Within PBE, Li2HfS3 [C2/m] is found to have a theoretical Eg of 1.7 eV.
Sc₃SnB₄ [R3̄m] (spin polarisation off) was studied in PBE, where its mass per unit volume equals 4.67 g cm⁻³, its cohesive energy per atom equals 5.82 eV/atom and its density of states at the Fermi energy equals 0.49 per eV per atom.
Be2ScF7 [Pa-3] was studied in an optimally tuned hybrid, where its theoretical Eg equals 14.0 eV.
Within r²SCAN, Tm₃AlS₆ [R3̄] (remark: 4f moments left out) is found to have a net magnetization of 0.0 μB/atom.
SrMn₂Sb₂ [P3̄m1] was studied in r²SCAN, where its E_f equals -0.7 eV/atom.
PdH [Fm3̄m] was studied in r²SCAN, where its E_f equals -0.1 eV/atom.
Rb₂NaVCl₆ [Fm3̄m] was studied in r2SCAN+rVV10, where its volume equals 26 Å³/atom.
Within r2SCAN+U, ordered Cs₀.₅K₀.₅VF₃ [P6₃/mmc] is found to have a theoretical Eg of 3.0 eV.
Within r2SCANh, Ca₃Al₂O₆ [R3̄c] is found to have a net magnetization of 0.0 μB/atom.
Within PBE, Sc3Hf [P-6m2] is found to have a maximum atomic magnetic moment μ_max of 0.34 Bohr magnetons, a magnetization of 0.12 T, a Fermi-level spin polarization magnitude of 3 % and a magnetic energy difference ΔE = E_other − EFM (lowest-energy other order) of 0.0 meV per magnetic atom.
Y2Hf4O11 [P1] was studied in PBE, where its volume equals 12 Å³/atom.
LiAgLu₂Te₄ [R3m] was studied in HSE06, where its E_f equals -1.2 eV/atom.